We ran DFT (r2SCAN) on WMo3Te8 (space group Pm) (+1% uniaxial strain along [010]) and found that its N(E) within ~0.4 eV of EF is 0.302 states/eV per atom.